MnCr2S4 (manganese chromium sulfide) (space group P-1) by PBEsol+SOC (remark: doubtful: the gap is so narrow that the bands may be crossed or inverted) → calculated VBM–CBM gap 0.07 eV
CuGaI4 (space group I-4), at 2 GPa by PBEsol (remark: without LO-TO splitting) → top zone-centre optical mode 217 cm-1
NbCoNiSi2 (niobium cobalt nickel silicide) (space group I-4m2) by TM → magnetization M 0.11 μ_B/atom
Hf2TaInC (hafnium tantalum indium carbide) (space group P4/mmm) by PET-OMat-S (machine-learned potential) → G_VRH 62.00 GPa, Young's modulus (Voigt–Reuss–Hill average) 163.7 GPa, C11 243.1 GPa, C12 92.61 GPa, C13 92.98 GPa, C33 339.6 GPa
Rb4HIBr2 (space group P2/m) by PBEsol → calculated min. direct gap 3.393 eV
MgV2I6 (space group C2/m) by optPBE-vdW → V/N 34.2 Å^3/atom
WIr2Ni intermetallic (space group I4/mmm) by SevenNet-0 (machine-learned potential) → formation energy per atom -0.28 eV atom⁻¹
SrMgTi2SnO8 (space group Cm) by rigid-ion Morse (force field) → lowest zone-center optical phonon frequency (negative if imaginary) 123.1 cm-1
ZnCN2 (space group R-3m), -2.4% biaxial strain in the (11-20) plane by r²SCAN → E(ε) − E(0) 11.72 meV atom⁻¹, direction-averaged in-plane stress σ_ip (positive for tension) -7.444 GPa
Ca2SCl2 (space group P-3m1) by HSE06+D3 → calculated VBM–CBM gap 4.86 eV
Ga4N3As (space group P3m1), +3% biaxial strain in the (10-10) plane by PBEsol (remark: doubtful) → E(ε) − E(0) 19.13 meV atom⁻¹
N2SeS2O2 (space group C2/c) by optB86b-vdW → calculated min. direct gap 1.549 eV